{"compound": "BaMgPt2O6", "space_group": "P63/mcm", "method": "DFT-r2SCAN", "calculated band-gap energy [eV]": 2.7}
{"compound": "Li2Pt2As", "space_group": "C2/c", "method": "DFT-r2SCAN", "calculated band-gap energy [eV]": 0.0}